Computed values

With HSE06-D3(BJ)//r2SCAN+rVV10, we obtain for the etch step (*O)3Si(OH) + HF(g) + H2O(g) → (*O)3SiF + H2O(g) + H2O(g) (HF replacing OH, with H2O as the proton's relay) on amorphous SiO2 with 1.4 free OH per nm² (at the Si that starts bonded to O at 1.62, O at 1.63, O at 1.65 and O at 1.66 Å, whose 1.62 Å bond breaks, 1.45 nm² cell) (remark: one patch of a glass that a learned potential made; one site of one small amorphous model; the surface is metastable, as it has a lower form) a calculated gap of the thin slab with its surface states (before the step) of 6.90 eV, a highest occupied level of the slab (before the step, relative to vacuum) of -8.95 eV, a lowest unoccupied level of the slab (before the step, relative to vacuum) of -2.05 eV, a calculated gap of the thin slab with its surface states (after the step, with any gaseous product gone) of 6.89 eV, a highest occupied level of the slab (after the step, with any gaseous product gone, relative to vacuum) of -8.99 eV and a lowest unoccupied level of the slab (after the step, with any gaseous product gone, relative to vacuum) of -2.10 eV. Calculations on layered hexagonal (held flat) ZnO with S on 8.33% of the anion sites (stress-free, Zn48O44S4 cell) with r2SCAN+rVV10 (remark: not checked against measurements) yield a lattice constant a of 3.445 Å and a lattice constant c of 4.598 Å. Calculations on interstitial N at the metastable form of the coincidence interface of tetragonal MoSi2(110) with O-terminated α-quartz SiO2(0001) (areal solute density 1/1.59 nm⁻², commensurate 9:7 surface cells, θ = 19°, ε(SiO₂) = 4.4%, 4%) with PBEsol (remark: the same calculation in r2SCAN missed its lab check; an idealized interface, with no sites tried inside the SiO2; the partner has distorted; the clean interface may be only metastable; the fracture surfaces are metastable; the conductor would break within itself first; the bare oxygen-rich face may have a lower form) yield a Rice-Wang change in the work of separation per solute atom (negative if embrittling) (solute on the MoSi2 fracture surface) of 0.71 eV. With r2SCAN, we obtain for a Mo monovacancy in molybdenum disilicide (MoSi₂) (I4/mmm, no. 139) (remark: this method missed its lab check on diffusion in compounds; a lower path may exist; uses lower magnetic states in which it wasn't relaxed) a migration barrier (in the basal plane) of 5.86 eV and a migration barrier (along c) of 7.55 eV. With r2SCAN, we obtain for the C-C pair (C_S–C_S) in tungstenite (tungsten disulfide) (P6₃/mmc, no. 194) (2H polytype, at the measured lattice, charge -2, D3h symmetry, local vibrational mode: the 3rd highest of 5, shared by the defect's C and C) a share of the mode's kinetic energy (on one of the defect's two C) of 0.48, a share of the mode's kinetic energy (on the other of the defect's two C) of 0.48 and an angle of the motion from the c axis (for one of the defect's two C) of 1 degrees. Calculations on an adlayer of NH2 on Al-terminated D023-ZrAl3(110) (1.47 nm² cell) with r2SCAN+rVV10//rev-vdW-DF2 (remark: not checked against measurements; the surface itself rearranges; lies above a mixture of thinner and denser layers in rev-vdW-DF2) yield a mean formation energy per adsorbate (8.2 per nm², against NH3(g) and H2(g)) of -0.89 eV. Calculations on the gas-phase ligand exchange Ti(N(CH3)2)3Cp + Al(CH3)3 → Ti(N(CH3)2)2(CH3)Cp + Al(N(CH3)2)(CH3)2 with PW6B95-D3(BJ)//ωB97X-D3(BJ) (remark: not checked against measurements) yield a reaction enthalpy at 298 K of -4.9 kJ/mol. Calculations on the reaction Ni(CH2CHCH2)(Cp)* → Ni(CH2CHCH)(Cp)* + H* on Ni/Si-terminated NiSi(111) precovered with 4.3 I per nm² (surface cell area 1.16 nm²) with harmonic transition-state theory on rev-vdW-DF2 (remark: this method missed its lab check on clean surfaces' barriers; the layer rearranges into a higher form than its reference, and a lower one may exist; any barrier to entering the layer is left out; may be too fast, as any rise to the separated fragments isn't counted) yield a log10 of the reaction probability per collision from the gas (300 °C, if the layer doesn't block it) of -6.0. With DD-PBE0 on HSE06 geometries, we obtain for the Al-Al pair (Al_Si–Al_Si) in 4H-silicon carbide (4H polytype, charge -1, spin 1/2, on the hexagonal site of Si and the hexagonal site of Si, about Cs symmetry, nucleus: C with 3 Si at 1.85 to 1.87 Å and 1 Al at 2.01 Å, 3.14 Å from the atom with the most spin, mean of 2 alike) an isotropic ¹³C hyperfine coupling a of 15.4 MHz, an axial ¹³C hyperfine coupling b (A∥ = a + 2b) of 15.8 MHz and a net spin on the atom (in its Voronoi cell) of 0.150 electrons. With r2SCAN with HSE06 band edges, we obtain for an Ar interstitial in magnesium aluminate spinel (Fd3̄m, no. 227) (dopant-favourable growth limit, μ_Ar − μ_Ar(elemental) = 0 eV) (remark: not converged with the cell's size; a lower state may be missing; not checked against measurements) a formation energy with Fermi level at valence band top (charge 0) of 9.00 eV and a formation energy with Fermi level in mid gap of 9.00 eV. With r2SCAN+rVV10, we obtain for tetragonal (P42/nmc) Hf₀.₅Zr₀.₅O₂:Pr with Pr at a cation-site fraction of 12.5% and compensating V_O at an O-site fraction of 3.12% (zero stress, one Hf₁₄Zr₁₄Pr₄O₆₂ special quasirandom structure (SQS)) (remark: the tetragonal cell is distorted, and is tetragonal only on average) a mean Bader charge of Pr of 2.23 e, a mean Bader charge of Hf of 2.73 e, a mean Bader charge of Zr of 2.69 e and a mean Bader charge of O of -1.37 e. With PBEsol, we obtain for polar orthorhombic (Pca21) ZrO2 (clamped to the polar phase's (011) plane at +2% biaxial strain, in its own lowest orientation) (remark: not checked against measurements) an energy relative to the polar Pca21 film of 0.0 meV per formula unit. Calculations on a Zn atom (bonded to 4 O; 2.55 Å from the defect) at interstitial H (charge +1; as a hydroxyl; nearest metals Zn at 2.3 Å, Zn at 2.3 Å, Ga at 2.4 Å, Zn at 2.5 Å and Ga at 3.0 Å) in a-Ga-Zn-O (cation ratio Ga:Zn = 1:1) with r2SCAN (remark: such values missed their lab check; a learned potential made the glass; the sign means little, as η is near 1) yield a quadrupole coupling C_Q of ⁶⁷Zn of 18.2 MHz and a field-gradient asymmetry η of 0.92. With r2SCAN, we obtain for the antipolar Pbca phase of HfO₂ with 3.12% of anion sites occupied by N and 1.56% of O sites left vacant for charge compensation (epitaxially constrained to the polar phase's 0% biaxially strained (001) plane, in its own most stable orientation, Hf₃₂O₆₁N₂ cell) (remark: not checked against measurements) a shortest edge of the pseudocubic cell of 5.032 Å, a middle edge of the pseudocubic cell of 5.070 Å and a longest edge of the pseudocubic cell of 5.242 Å. Calculations on Cu migration by the vacancy mechanism in Ni2Al3 (P-3m1) (on Ni's site, paired with a vacancy of Ni) with PBEsol on r2SCAN geometries (remark: not checked against measurements) yield a solute-vacancy binding energy (positive if they attract) of 0.05 eV. With HSE06, we obtain for S on O's site next to a vacancy of O in alpha-Al2O3 (R-3c) (in the lowest form on its migration path) (remark: a rival form or path lies close; not checked against measurements) a lowest principal value of the elastic dipole (positive if it expands the crystal) (charge 0) of 14.2 eV, a middle principal value of the elastic dipole (positive if it expands the crystal) (charge 0) of 17.9 eV and a highest principal value of the elastic dipole (positive if it expands the crystal) (charge 0) of 27.8 eV. With rev-vdW-DF2, we obtain for SiHI2 adsorbed on Co/Si-terminated CoSi(100) precovered with 1.3 iPr-amd per nm² (1.56 nm² cell, iPr-amd: N,N'-diisopropylacetamidinate) (remark: a bond is so stretched that an adsorbate may be little more than its pieces) a shortest bond from adsorbate I to surface Co of 2.58 Å, a shortest bond from adsorbate Si to surface Co of 2.33 Å, a shortest bond from adsorbate Si to surface Si of 2.72 Å, a shortest bond from adsorbate H to surface Co of 1.55 Å, a Si-H bond length within the adsorbate of 1.86 Å and a Si-I bond length within the adsorbate of 3.12 Å. Calculations on lateral Ni diffusion within the coincidence-lattice interface of Rh(111) on Ti-terminated TiN(111) (coincidence-site match of 16:13 surface cells, θ = 13.9°, TiN strain -0.4%, -0.4%) with PBEsol (remark: the same calculation in r2SCAN missed its lab check; an idealized interface) yield an energy of the substitutional Ni above the most stable state of Ni there of 0.00 eV. With ωB97M-V//ωB97X-D3(BJ), we obtain for the metathesis reaction GeH(CH₃)₃ + Al(CH₃)₃ → Ge(CH₃)₄ + AlH(CH₃)₂ in the gas phase (remark: not checked against measurements) an activation enthalpy at 298 K (from separated reactants, singlet path) of 96.5 kJ/mol. With PBEsol, we obtain for randomly distributed substitutional Ru on Ti sites in titanium nitride (TiN) (Fm3̄m, no. 225) (6% of Ti sites, equivalent to 2.9 per 100 total lattice sites) a density of 5.77 g/cm³ and a volume change from the perfect crystal with as many sites (uncertain by 0.5 points or more) of 0.2 %. Calculations on an MFM capacitor at 0 V (ferroelectric: tetragonal P4mm PbZr₀.₅Ti₀.₅O₃ (001), both electrodes: Cr (001)) (16 cation planes thick, ending in (Zr,Ti)O2 below and PbO above, ordered alloy, bcc Cr strained to fit the film, abrupt single-domain model, at the bottom electrode) with PBEsol with a finer k-mesh on r2SCAN+rVV10 geometries (remark: the same calculation in r2SCAN+rVV10 missed its lab check; sensitive to spin; a band edge may be pinned at the Fermi level; carriers spilled into the film in r2SCAN+rVV10, so barriers and fields reflect a pinned band edge, not the interface; electrons in the film probably pin an interface's barrier; includes any change in the interface's bonding) yield a change in the electron barrier on polarization switching (pointing away from the electrode minus toward it) of 0.38 eV. With harmonic transition-state theory on optB88-vdW//rev-vdW-DF2, we obtain for the decomposition of Si₂H₆* to SiH₃SiH₂* + H* over silicon-terminated NbSi₂(101̄2) with preadsorbed bromine (6.5 atoms/nm²) (surface cell area 1.53 nm²) (remark: the same calculation in rev-vdW-DF2 missed its lab check on clean surfaces' barriers; the surface itself rearranges; an adsorbed state may be short-lived; the saddle has no imaginary mode on a rigid slab; DFT didn't follow the whole path) a log10 of the forward rate constant in s⁻¹ (200 °C) of 2.6, a log10 of the forward rate constant in s⁻¹ (300 °C) of 3.9 and a log10 of the forward rate constant in s⁻¹ (400 °C) of 4.8. With rev-vdW-DF2, we obtain for the band of the bend of SiH bonded to three Si (4 modes per cell) at the reacting site after the step Si-H* + CoCp2 → Si-C5H5* + CoH(C5H5) on H/Si(100)-(2×1) at 1 ML coverage (one H on each dimerized Si) (cell area 1.2 nm²) (remark: not checked against measurements; the product may have lower forms) an infrared intensity (per cell, field normal to the surface) of 0.2 km/mol. With harmonic transition-state theory on rev-vdW-DF2, we obtain for the reaction TiF₄* + SiH₃* → TiF₃* + SiH₃F* on Si/Ti-terminated C54-TiSi₂(131) (axes a < b < c) (remark: this method missed its lab check on barriers) a log10 of the forward rate constant in s⁻¹ (200 °C, per site at unit coverages) of 0.9, a log10 of the forward rate constant in s⁻¹ (300 °C, per site at unit coverages) of 3.1, a log10 of the forward rate constant in s⁻¹ (400 °C, per site at unit coverages) of 4.6 and a log10 of the backward rate constant in s⁻¹ (300 °C, per site at unit coverages) of 4.7.